Computed values

Compound; Space group; System; Method; Remark; Result
the aqueous oxidation of the Si-Si bond of Si(SiH3)(OH)2-SiH3 (a cluster model of silicon) by H2SO5; -; 3 further explicit waters, etchant at 1 mol/L, its parts already together, one-step oxidation; r2SCAN-D4/SMD//B3LYP-D4; "this method missed its lab check; the change with temperature is unreliable; another saddle is lower in this method"; "log10 of the reaction rate per bond in 1/s from the Eyring equation at 80 °C with the preassociated etchant complex at 1 M 1.5; log10 of the reaction rate per bond in 1/s from the Eyring equation at 130 °C with the preassociated etchant complex at 1 M 1.7"
hafnium zirconium oxide (HfZrO₄); P-1; Rh on the Zr site, ordered alloy; DD-RSH-CAM; -; "zero-phonon line energy E_ZPL for capture of an electron by the defect with charge 0 4.26 eV; lattice relaxation energy for electron capture by the 0 charge state 0.89 eV; mean phonon energy ħω for electron capture at q = 0 76 meV; Huang–Rhys factor (lower bound) for electron capture in the 0 charge state 11.6; classical electron capture barrier for charge state 0 3.21 eV; luminescence band maximum for radiative capture of an electron by the defect with charge 0 3.38 eV"